compound & theory & remark & result \\
\hline
Ir monomer at an A step, the kind with square microfacets, on Ir(111) & transition-state theory on r2SCAN+rVV10 & this method missed its lab check on barriers & rate per path of descending the step by a hop (25 °C) 34000 s⁻¹; rate per path of descending the step by a hop (100 °C) 1.2e+06 s⁻¹; rate per path of descending the step by a hop (250 °C) 7.3e+07 s⁻¹; rate per path of descending the step by a hop (400 °C) 7.1e+08 s⁻¹ \\
Rh/Rh(111), single adatom at an A-type step with alternating Rh and Zn edge atoms & transition-state theory on PBEsol & the same calculation in r2SCAN+rVV10 missed its lab check on barriers; the added element's arrangement is assumed & rate per path of descending the step by a hop (25 °C) 2e-06 s⁻¹; rate per path of descending the step by a hop (100 °C) 0.0085 s⁻¹; rate per path of descending the step by a hop (250 °C) 120 s⁻¹; rate per path of descending the step by a hop (400 °C) 23000 s⁻¹ \\
Cu/Cu(111), single adatom at an A-type step with alternating Cu and Si edge atoms & transition-state theory on RPBE with r2SCAN+rVV10's prefactor & the same calculation in r2SCAN+rVV10 missed its lab check on barriers; the added element's arrangement is assumed; only a scale, as the barrier is under 3 kT & rate per path of descending the step by a hop (400 °C) 1.3e+11 s⁻¹ \\
a single Al adatom at an A step (with a square microfacet) of Ru(0001) & transition-state theory on r2SCAN+rVV10 with PBEsol's prefactor & this method missed its lab check on barriers; the slab's magnetism may be an artefact & rate per path of descending the step by a hop (25 °C) 3.6e+06 s⁻¹; rate per path of descending the step by a hop (100 °C) 5.8e+07 s⁻¹; rate per path of descending the step by a hop (250 °C) 1.4e+09 s⁻¹; rate per path of descending the step by a hop (400 °C) 8.1e+09 s⁻¹ \\
isolated Ni adatom at a close-packed step edge of Mo(110) & transition-state theory on RPBE with r2SCAN+rVV10's prefactor & the same calculation in r2SCAN+rVV10 missed its lab check on barriers; the saddle is unconfirmed & rate per path of descending the step by a hop (25 °C) 3.2 s⁻¹; rate per path of descending the step by a hop (100 °C) 730 s⁻¹; rate per path of descending the step by a hop (250 °C) 360000 s⁻¹; rate per path of descending the step by a hop (400 °C) 1.1e+07 s⁻¹ \\
single Ir adatom at a close-packed step of fcc Co(100) & transition-state theory on RPBE & the same calculation in r2SCAN+rVV10 missed its lab check on barriers; the adatom is metastable, as it's lower once it enters or rearranges the surface & rate per path of descending the step by a hop (25 °C) 7.2e-13 s⁻¹; rate per path of descending the step by a hop (100 °C) 5.9e-08 s⁻¹; rate per path of descending the step by a hop (250 °C) 0.024 s⁻¹; rate per path of descending the step by a hop (400 °C) 31 s⁻¹ \\